Computed values

[DFT (r2SCAN)] HgF2 (P4/mmm): energy of formation = -1.6 eV per atom [experiment: HgF2 (Fm-3m): formation enthalpy = -105 kcal/mol (298 K)]
[r2SCAN+U+rVV10] Tl3Ni2MnCl9 (R3m): density = 5.15 g/cm³, energy above competing phases = 10 meV/atom